SrSi$_{6}$N$_{8}$ (Imm2), $\mathrm{O_{N}}$ (site 3 of 3), 1 of 16 replaced
functional: PBEsol
net spin magnetic moment per cell: 0.999 μB
maximum local spin moment: 0.101 μB

Cd$_{2}$MnS$_{3}$ (P3m1), $\mathrm{P_{S}}$ (next to 3 Cd and 1 Mn), 1 of 12 replaced
functional: r2SCAN
remark: not the ground state
net spin magnetic moment per cell: 19 μB
maximum local spin moment: 4.212 μB

Al$_{2}$GaBNP$_{3}$ (Amm2), $\mathrm{O_{N}}$, 1 of 4 replaced
functional: PBEsol+D3
remark: doubtful
net spin magnetic moment per cell: 0.088 μB
maximum local spin moment: 0.010 μB

β-Si$_{3}$N$_{4}$, $\mathrm{C_{N}}$ (site 2 of 2), 12.5% C substitution
functional: PBEsol
remark: doubtful
net spin magnetic moment per cell: 0.111 μB
maximum local spin moment: 0.047 μB